DFT results

| crystal | symmetry | system | method | remark | result |
|---|---|---|---|---|---|
| Mg3ZnO4 | Pm-3m | at 20 GPa | HSE06 | - | average volume per atom 8.6 A^3/atom |
| In5GaAl2O12 | P1 | +3% biaxial strain in the (100) plane, other dimensions held | r2SCAN | without LO-TO splitting | highest phonon wavenumber at q = 0 (without LO–TO splitting) 669 cm⁻¹ |
| TlCdAsCl6 | P312 | - | HSE06 | - | calculated energy gap 3.75 eV |
| rhombohedral La2Ge2Se | R-3m | pressurized to 2 GPa | r2SCAN | - | volume change -2.835 % |
| rhombohedral Nb2NaKO6 | R3m | - | r2SCAN | - | electron effective mass 0.78 m0 |
| KSnFI2 | P21/m | -1.5% biaxial strain in the (001) plane | rVV10 | - | energy difference ΔE with respect to the unstrained lattice 1.241 meV/atom; half-trace of the in-plane stress tensor (compression negative) -0.430 GPa |
| rhombohedral SnSrTe2 | R-3m | - | PBEsol | doubtful | relative permittivity εr (electronic contribution, averaged over directions) 11.69; average lattice thermal conductivity at room temperature 2.703 W/m·K; κL (⊥ c, 300 K) 2.556 W/m·K; c-axis κ_lat at room temperature 2.998 W/m·K; mean phonon thermal conductivity κph at room temperature, excluding phonon-isotope scattering 2.737 W/m·K; orientationally averaged refractive index in the long-wavelength limit 3.420 |
| triclinic AlInCu2S2Se2 | P1 | - | r2SCAN | - | harmonic mean of the directional hole effective masses 0.505 m0 |
| ZrWSn2S8 | C2/m | - | HSE06 | - | calculated energy gap 0.00 eV |
| monoclinic Ga2BAlN3P | Pm | - | PBEsol | - | formation energy per atom -0.67 eV atom⁻¹ |
| rhombohedral AlInSe3 | R3c | - | HSE06 | - | calculated smallest direct gap 1.125 eV |
| trigonal Mn3MoGe2C2 | P3m1 | - | SevenNet-l3i5 (machine-learned potential) | - | average volume per atom 11.7 A^3/atom |
| rhombohedral ordered Ni3Te1.5Se0.5 | R3 | - | r2SCAN | - | average volume per atom 16.9 A^3/atom |
| orthorhombic ZnCaSrAs2 | Cmc21 | (100)-plane biaxial strain: +0.8% | rev-vdW-DF2 | - | calculated smallest direct gap 0.594 eV |
| cubic FeVSb | F-43m | under biaxial strain of -2.4% in the (001) plane, other dimensions fixed | PBEsol | - | energy difference ΔE with respect to the unstrained lattice 25.78 meV/atom; half-trace of the in-plane stress tensor (compression negative) -11.63 GPa |
| cubic Ir3CuY4 | Im-3m | - | PBEsol | - | formation energy per atom -0.66 eV atom⁻¹ |